Computed values

At the DFT-r2SCAN level, SnPb₂CdS₄ (P4/mmm) (remark: doubtful: the cell and its end members may not have kept one structure) shows a mixing enthalpy with respect to Pm3̄m Sn₃CdS₄ and Pm3̄m Pb₃CdS₄ of 3.448 meV atom⁻¹.